At the r²SCAN level, CaScAu₂Si₂ (calcium scandium gold silicide) in P6̄m2 shows a shear modulus of 54.4 GPa, a modulus of elasticity of 135 GPa, a Poisson's ratio σ of 0.25, a density of 7.69 g/cc, a bulk modulus of elasticity of 80.4 GPa and a universal elastic anisotropy index of 0.57.
According to r²SCAN, the Ir-Pd-Ga compound IrPd₃Ga₄ in R3 has a shear modulus of 54.0 GPa, a modulus of elasticity of 146 GPa, a Poisson's ratio σ of 0.35, a density of 11.2 g/cc, a bulk modulus of elasticity of 167 GPa and a universal elastic anisotropy index of 0.02.
At the r²SCAN level, the Hf-Ti-Zn compound HfTi₄Zn in P4/mmm shows a shear modulus of 46.7 GPa, a modulus of elasticity of 123 GPa, a Poisson's ratio σ of 0.32, a density of 6.86 g/cc, a bulk modulus of elasticity of 114 GPa and a universal elastic anisotropy index of 2.3.
At the r²SCAN+rVV10 level, K4P21I in Cmcm shows a shear modulus of 13.0 GPa, a modulus of elasticity of 32.5 GPa, a Poisson's ratio σ of 0.25, a density of 2.29 g/cc, a bulk modulus of elasticity of 18.4 GPa and a universal elastic anisotropy index of 2.6.